DFT results

| Formula | System | Method | Remark | Binding energy (positive if bound) relative to 2 separate atoms of interstitial H 5.1 Å into the amorphous Al2O3 (Fermi level at mid-gap of GaN) [eV] |
|---|---|---|---|---|
| missing oxygen atom with 2 added hydrogen atoms near the GaN(0001)/Al2O3 interface | 4.8 Å into the amorphous Al2O3 from interface 1, the Ga face, (0001), of GaN against Al2O3 | DFT (r2SCAN) | one site in one model; a lower state of another sort isn't counted; a lower structure may be missing; includes a wider rearrangement of the stack; not checked against measurements | -0.47 |